Task: estimate the r²SCAN result for substitutional Fe on the Ga site at the (10-10) IDB* in hexagonal GaN in P6_3mc (defect charge of 0).
Answer: Bader charge of Fe (on the site nearest the fault plane) 1.53 e, distance from Fe to its nearest atom (on the site nearest the fault plane) 1.952 Å, Bader charge of Fe (far from the fault) 1.54 e, distance from Fe to its nearest atom (far from the fault) 1.966 Å and relaxation volume (far from the fault) 0.9 Å³